We ran r2SCAN meta-GGA on GePt3Si4Y2 (P-4m2) and found that its plasma frequency is 4.15 eV, its rms Fermi velocity ⟨v_F²⟩^(1/2) is 6.45 ×10⁵ m/s, its ρ0λ product is 19.8 ×10⁻¹⁶ Ω m², its plasma frequency along the direction where it is lowest is 2.73 eV, its ωp,max is 4.70 eV and its ρ0λ along the best axis is 15.9 ×10⁻¹⁶ Ω m².
We ran r2SCAN meta-GGA on VCr2Si (P42/mmc) and found that its plasma frequency is 3.95 eV, its rms Fermi velocity ⟨v_F²⟩^(1/2) is 3.36 ×10⁵ m/s, its ρ0λ product is 11.0 ×10⁻¹⁶ Ω m², its plasma frequency along the direction where it is lowest is 3.51 eV, its ωp,max is 4.15 eV and its ρ0λ along the best axis is 10.2 ×10⁻¹⁶ Ω m².
When CaCo4Ga8 (I4/mmm) is calculated with r2SCAN meta-GGA, the mean Ca Bader volume is 12.6 Å^3, the mean Co Bader volume is 13.2 Å^3 and the mean Ga Bader volume is 15.1 Å^3.
We ran r²SCAN+rVV10 on CaNi (R-3m) and found that its Ni 3d orbital occupancy per atom is 9.0 and its Ni 3d-band center vs. EF (occupied states) is -1.90 eV.
We ran r2SCAN meta-GGA on NiSc6Se2 (P-62m) (remark: metallic, and in good metals electrons carry most of the heat) and found that its K/μ is 1.94, its longitudinal acoustic velocity is 5.47 km s⁻¹, its shear wave velocity is 3.02 km s⁻¹, its average elastic wave velocity vm is 3.37 km s⁻¹, its Debye temp. is 372 K and its minimum lattice thermal conductivity κ_min is 0.88 W/(m K).
When K2Nd(NO3)5·2H2O (Fdd2) is calculated with r2SCAN meta-GGA (remark: 4f levels left out), the linear pressure coefficient of Eg is -9.9 meV/GPa, the calculated ∂Eg/∂(ln V) is 0.23 eV, the calculated dE_g^dir/d ln V is 0.23 eV and the bulk modulus under hydrostatic loading is 22.9 GPa.
We ran r2SCAN meta-GGA on CrMo4Ta3 (P4/mmm) and found that its reflectance at 450 nm is 55 %, its reflectance at 550 nm is 60 %, its reflectance at 633 nm is 61 % and its reflectance at 650 nm is 61 %.
We ran r2SCAN meta-GGA on CFeMgRh2 (P4/mmm) and found that its ε′(633 nm) is 4.1 and its imaginary permittivity ε″ at 633 nm is 19.